Computed values

When ScZnCaNaSi4O12 (C2) is calculated with DFT (r2SCAN), the electron density of states mass is 0.46 m_e, the effective density of conduction states at 300 K is 7.9e+18 per cm³, the distance to the next conduction band is 0.29 eV, the hole mass is 4.7 m_e, the hole density of states mass is 6.6 m_e and the effective density of valence states at 300 K is 4.2e+20 per cm³.

We ran DFT (r2SCAN) on silver titanium fluoride (Ag3TiF7) (R3m) and found that its electron density of states mass is 0.71 m_e, its effective density of conduction states at 300 K is 1.5e+19 per cm³, its distance to the next conduction band is 0.72 eV, its hole mass is 12 m_e, its hole density of states mass is 24 m_e and its effective density of valence states at 300 K is 3e+21 per cm³.

When thallium cerium selenide (Tl4CeSe4) (C2/m) is calculated with r²SCAN+rVV10, the electron density of states mass is 31 m_e, the effective density of conduction states at 300 K is 4.3e+21 per cm³, the distance to the next conduction band is 0.00 eV, the hole mass is 1.1 m_e, the hole density of states mass is 2.3 m_e and the effective density of valence states at 300 K is 8.9e+19 per cm³.

We ran DFT (r2SCAN) on PaThSi2O8 (I-4m2) and found that its electron density of states mass is 19 m_e, its effective density of conduction states at 300 K is 2.2e+21 per cm³, its distance to the next conduction band of its spin is 0.24 eV, its hole mass is 33 m_e, its hole density of states mass is 16 m_e and its effective density of valence states at 300 K is 1.6e+21 per cm³.

When AmCm(PO4)2 (I-4m2) is calculated with DFT (r2SCAN), the electron density of states mass is 14 m_e, the effective density of conduction states at 300 K is 1.4e+21 per cm³, the distance to the next conduction band of its spin is 2.61 eV, the distance to the conduction bottom of the other spin is 2.47 eV, the hole mass is 15 m_e and the hole density of states mass is 10 m_e.

We ran r²SCAN+rVV10 on C9H6O4 (P21/c) and found that its electron density of states mass is 8.3 m_e, its effective density of conduction states at 300 K is 6e+20 per cm³, its distance to the next conduction band is 0.00 eV, its hole mass is 6.8 m_e, its hole density of states mass is 10 m_e and its effective density of valence states at 300 K is 8.1e+20 per cm³.

We ran r²SCAN+rVV10 on Tl6SeS2 (P31m) and found that its electron density of states mass is 2.3 m_e, its effective density of conduction states at 300 K is 8.8e+19 per cm³, its distance to the next conduction band is 0.44 eV, its hole mass is 0.76 m_e, its hole density of states mass is 2.1 m_e and its effective density of valence states at 300 K is 7.8e+19 per cm³.

When C14H10F2N2 (P21/c) is calculated with r²SCAN+rVV10, the electron density of states mass is 7.9 m_e, the effective density of conduction states at 300 K is 5.6e+20 per cm³, the distance to the next conduction band is 0.00 eV, the hole mass is 3.8 m_e, the hole density of states mass is 3.7 m_e and the effective density of valence states at 300 K is 1.8e+20 per cm³.

We ran DFT (r2SCAN) on silver indium fluoride (AgInF4) (C2/c) and found that its electron density of states mass is 0.47 m_e, its effective density of conduction states at 300 K is 8e+18 per cm³, its distance to the next conduction band is 4.15 eV, its hole mass is 16 m_e, its hole density of states mass is 22 m_e and its effective density of valence states at 300 K is 2.5e+21 per cm³.

We ran DFT (r2SCAN) on cesium potassium erbium fluoride (Cs2KErF6) (I4/m) and found that its electron density of states mass is 0.48 m_e, its effective density of conduction states at 300 K is 8.3e+18 per cm³, its distance to the next conduction band is 1.07 eV, its hole mass is 23 m_e, its hole density of states mass is 26 m_e and its effective density of valence states at 300 K is 3.3e+21 per cm³.

We ran DFT (r2SCAN) on Ga-1212 (GaCu2PrSr2O7) and found that its electron density of states mass is 1.9 m_e, its effective density of conduction states at 300 K is 6.6e+19 per cm³, its distance to the next conduction band of its spin is 0.02 eV, its hole mass is 0.62 m_e, its hole density of states mass is 2.2 m_e and its effective density of valence states at 300 K is 8.3e+19 per cm³.

When strontium chromium nitride (Sr5Cr2N7) (P-1) is calculated with DFT (r2SCAN), the electron density of states mass is 2.4 m_e, the effective density of conduction states at 300 K is 9.4e+19 per cm³, the distance to the next conduction band is 0.24 eV, the hole mass is 31 m_e, the hole density of states mass is 14 m_e and the effective density of valence states at 300 K is 1.3e+21 per cm³.